{"compound": "Ti2GaN", "space_group": "R3m, No. 160", "method": "PBEsol", "lowest optical phonon at the zone centre (negative if imaginary) [cm⁻¹]": 121.6, "resistivity from phonons at 300 K (in the basal plane) [μΩ cm]": 18.08, "resistivity from phonons at 300 K (along c) [μΩ cm]": 41.04, "electron-phonon coupling constant λ": 0.277, "electrons' mean free path at 300 K [nm]": 6.960}